First-principles data

| Compound | Symmetry | Method | Result |
|---|---|---|---|
| Sn2Ge5C | Cmm2 | DFT (PBEsol) | polycrystalline longitudinal elastic wave velocity v$_{l}$ 4.568 km s⁻¹; polycrystalline transverse sound velocity 2.524 km s⁻¹; elastic-constant Debye temperature T$_{D}$ 297.7 K |
| Nb$_{2}$W | P$\bar{3}$m1, no. 164 | HISS | calculated band gap 0.00 eV |